Calculated properties

## tetragonal PbTiO3 (P4mm)
r²SCAN results
lowest zone-center optical phonon frequency (negative if imaginary): 98.84 cm^-1

## IrLaZn (P-6m2, no. 187), +0.8% strain applied along the [1-100] axis
GGA-PBEsol results
calculated band gap: 0.00 eV

## CdMg₂Se₂Te (Cc, no. 9)
GGA-PBEsol results
Hill shear modulus: 13.96 GPa
Hill-averaged Young's modulus: 37.93 GPa
ω_max(Γ) of the simulation cell: 286.1 cm^-1
energy of mixing ΔE_mix (reference states: Mg₂CdTe₃ and Mg₂CdSe₃, both in space group Cc): 13.19 meV atom⁻¹
Poisson's ratio (Voigt–Reuss–Hill average): 0.358
aggregate compressional wave velocity V_P: 3.846 km s⁻¹

## NiPd₂Ta (P4/mmm, no. 123), biaxially strained by -3.6% in the (001) plane
HSE03 results
magnetization M: 0.25 Bohr magnetons per atom

## MgO₁₂Si₄Zn₃ (C2, no. 5)
HSE06 results
remark: doubtful: it includes the strain energy of another functional's geometry
energy of mixing ΔE_mix (reference states: ZnSiO₃ and MgSiO₃, both in space group Ibam): -1.845 meV atom⁻¹

## AlB2-type MnB2 (P6/mmm), +1.5% uniaxial strain along [1-100]
r²SCAN results
average Poisson strain: -0.246 %

## C₉Ge₇ (P3m1, no. 156)
PET-OMat-S (machine-learned potential) results
remark: without LO-TO splitting
highest phonon wavenumber at q = 0 (without LO–TO splitting): 934 cm^-1

## Ba₂Br₅ (Ibam, no. 72), biaxially strained by -0.75% in the (001) plane
optPBE-vdW results
DOS near E_F (about ±0.4 eV): 0.247 states/eV per atom
E_strained − E_unstrained: 0.719 meV atom⁻¹
mean in-plane stress σ_∥ (positive = tensile): -0.421 GPa

## CaInSiH (P3m1)
PET-MAD-S 1.6 (machine-learned potential) results
lowest zone-center optical phonon frequency (negative if imaginary): 126.7 cm^-1

## Au₄K₄SSe₃ (Pm, no. 6)
r²SCAN results
cell volume per atom: 32.5 Å^3/atom

## Al₃As₂GaN₂ (P3m1, no. 156)
GGA-PBEsol results
cell volume per atom: 16.2 Å^3/atom

## BaCuPF (P4/nmm), on the lattice of BaMnPF
MACE-MPA-0 (machine-learned potential) results
remark: doubtful: it relaxed to a cell whose proportions differ from the given one's by over 8%; without LO-TO splitting
highest phonon wavenumber at q = 0 (without LO–TO splitting): 301 cm^-1